DFT results

Crystal & System & Functional & Remark & Peak energy shift ΔE$_{peak}$ vs. the clean surface (proposed path, gas-referenced energies) [eV] \\
\hline
H$_{2}$* → 2 H* on I-precovered Ir(111) (6.8 I/nm²) & lateral cell area: 1.03 nm² & rev-vdW-DF2 & this method missed its lab check on clean surfaces' barriers; getting through the layer probably has a higher barrier; no saddle was found on the path; the clean surface's value is doubtful; it binds differently on the clean surface & 0.16 \\